We ran r2SCAN+rVV10 on hexagonal BaCuP (P63/mmc, no. 194) and found that its theoretical density is 5.58 g/cm^3, its energy above the lowest-energy combination of other phases is -56 meV per atom, its cohesive energy (E_coh) is 4.20 eV per atom and its total density of states (TDOS) at EF is 0.11 per eV per atom.
When monoclinic KMoCl3 (C2/m, no. 12) is calculated with r2SCAN+U+rVV10, the theoretical density is 2.95 g/cm^3 and the energy above the lowest-energy combination of other phases is 147 meV per atom.